{"compound": "delafossite CoO2Pt(11-20) surface", "system": "4.2 Å thick film", "method": "PBE+U", "E_vac − E_F [eV]": 4.67}
{"compound": "IrPtSi2", "system": "film, in (100) orientation,, ≈7-Å-thick layer with the outermost Ir substituted by Ru, indices in the ordered crystal's lattice basis", "method": "DFT (PBEsol)", "E_vac − E_F [eV]": 4.84}
{"compound": "Co(111) surface", "space_group": "Fd-3m", "system": "13.2 Å thick film", "experiment": "Co (phase not stated): work function 5 eV (clean surface in vacuum)", "method": "DFT (PBE)", "E_vac − E_F [eV]": 4.98}
{"compound": "C2Si2SnTa(11-20) surface", "space_group": "P3m1", "system": "9.3 Å thick film", "method": "DFT (PBE)", "E_vac − E_F [eV]": 4.46}
{"compound": "NbP2Ta(11-20) surface", "space_group": "P-6m2", "system": "9.9 Å thick film", "method": "DFT (PBE)", "E_vac − E_F [eV]": 4.03}
{"compound": "Mn2SbBi", "space_group": "P-6m2", "system": "(11-20) surface, 8.4 Å film", "method": "DFT (PBE)", "E_vac − E_F [eV]": 4.25}
{"compound": "Ba2GeSi", "system": "film, in (010) orientation,, ≈8-Å-thick layer with the outermost Si substituted by Pb, indices in the ordered crystal's lattice basis", "method": "r2SCAN meta-GGA", "E_vac − E_F [eV]": 3.23}
{"compound": "TiRuGe", "space_group": "P4/nmm", "system": "(001) surface, 12.1 Å film", "method": "revPBE", "E_vac − E_F [eV]": 3.42}
{"compound": "B2CLuNi2(100) surface", "space_group": "I4/mmm", "system": "3.5 Å thick film", "method": "DFT (PBEsol)", "E_vac − E_F [eV]": 4.31}
{"compound": "CTeW", "space_group": "Cmc21", "system": "2D sheet, 3L", "method": "DFT (PBEsol)", "E_vac − E_F [eV]": 4.21}
{"compound": "fluorite-type CoSi2", "space_group": "Fm-3m", "system": "(111) surface, 6.1 Å film", "experiment": "CoSi2 (Fm-3m): work function 4.4 eV (approximate mid-value of reported values)", "method": "DFT (PBE)", "E_vac − E_F [eV]": 5.14}
{"compound": "CHfN2Ti2(010) surface", "space_group": "Imm2", "system": "8.7 Å thick film", "method": "DFT (PBEsol)", "E_vac − E_F [eV]": 3.07}
{"compound": "TiWO4", "space_group": "I-4m2", "system": "(100) surface, 7.8 Å film", "method": "r2SCAN meta-GGA", "remark": "doubtful", "E_vac − E_F [eV]": 3.63}
{"compound": "CoGeNiSi(001) surface", "space_group": "P21", "system": "4.5 Å thick film", "method": "DFT (PBE)", "E_vac − E_F [eV]": 4.58}
{"compound": "YAlSi", "space_group": "Cmcm", "system": "(110) surface, 14.9 Å film", "method": "DFT-LDA", "E_vac − E_F [eV]": 4.21}
{"compound": "HfVSe4", "space_group": "P2/m", "system": "sheet, 2 layers", "method": "PBE+D3(BJ)", "E_vac − E_F [eV]": 5.37}
{"compound": "WGeSi", "space_group": "I4mm", "system": "(110) surface, 9.3 Å film", "method": "RPBE", "E_vac − E_F [eV]": 4.44}
{"compound": "AuGa2(110) surface", "space_group": "Fm-3m", "system": "11.0 Å thick film", "method": "DFT (PBE)", "E_vac − E_F [eV]": 4.42}
{"compound": "tetragonal CsO2(100) surface", "space_group": "I4/mmm", "system": "6.7 Å thick film", "method": "DFT (PBE)", "E_vac − E_F [eV]": 3.67}
{"compound": "IrPd2Rh(010) surface", "space_group": "C2/m", "system": "8.1 Å thick film", "method": "DFT (PBEsol)", "E_vac − E_F [eV]": 4.91}
{"compound": "AlMoSi(0001) surface", "space_group": "P3212", "system": "4.4 Å thick film", "method": "r2SCAN meta-GGA", "remark": "doubtful", "E_vac − E_F [eV]": 4.25}
{"compound": "PtAuSn8", "system": "(010) film, about 12 Å thick (on the ordered crystal's own axes), with Ga for the outermost Sn", "method": "HSE06 hybrid DFT", "remark": "doubtful: this k-mesh is coarse for a metal", "E_vac − E_F [eV]": 3.96}
{"compound": "Al5Cu4Fe(101) surface", "space_group": "P4/mmm", "system": "11.5 Å thick film", "method": "r2SCAN meta-GGA", "remark": "doubtful", "E_vac − E_F [eV]": 4.45}
{"compound": "tetragonal MoSi2(001) surface", "system": "3.9 Å thick film", "experiment": "MoSi2 (I4/mmm): work function 4.5 eV (approximate mid-value of reported values)", "method": "DFT (PBE)", "E_vac − E_F [eV]": 4.38}
{"compound": "CuO2Sn", "space_group": "P4mm", "system": "2D sheet, 2L", "method": "LDA+U", "E_vac − E_F [eV]": 5.50}
{"compound": "AuLi2Mg3(10-10) surface", "space_group": "P-3m1", "system": "4.0 Å thick film", "method": "DFT (PBE)", "E_vac − E_F [eV]": 2.34}
{"compound": "HfSe", "system": "film, in (11-20) orientation,, approximately 9 Å thick, with Te on the outermost Se sites", "method": "LDA+SOC", "E_vac − E_F [eV]": 3.92}
{"compound": "MoTa2W(010) surface", "space_group": "Immm", "system": "4.6 Å thick film", "method": "DFT (PBEsol)", "E_vac − E_F [eV]": 4.75}
{"compound": "MnRh", "space_group": "Pm-3m", "system": "(110) surface, 16.9 Å film", "method": "PW91", "E_vac − E_F [eV]": 4.26}
{"compound": "Sn3SSe5", "system": "Bi substituting for Se (site 4 of 5) in a sheet, 1 in 15", "method": "DFT (PBEsol)", "remark": "doubtful", "E_vac − E_F [eV]": 5.18}
{"compound": "Mn2Sb", "space_group": "P4/nmm", "system": "(100) surface, 7.7 Å film", "method": "DFT-LDA", "remark": "not the ground state; doubtful: the cells may differ in a second way, such as a distortion that only some of them made, so their differences needn't come from the stated change", "E_vac − E_F [eV]": 4.33}
{"compound": "O2Sn", "system": "substitutional P on the O site (PO) in a sheet, 12.5% P-doped", "method": "DFT (PBEsol)", "remark": "doubtful: the cells may be in different spin or electronic states, so their differences needn't come from the stated change", "E_vac − E_F [eV]": 6.68}